First-principles data

Q: What does r2SCAN meta-GGA give for a gold atom occupying a zirconium lattice site in monoclinic ZrO₂ (charge state -3)?
A: The Bader charge of one Zr atom 3.0 Å from the defect center is 2.61 e, the mean Bader charge on 2 O atoms at 3.4 Å from the defect centre is -1.31 e, the Bader charge of one O atom 3.5 Å from the defect center is -1.37 e, the Bader charge of one Zr atom 3.5 Å from the defect center is 2.61 e, the Bader charge of one Zr atom 3.6 Å from the defect center is 2.63 e and the mean Bader charge on 2 Zr atoms at 3.7 Å from the defect centre is 2.63 e.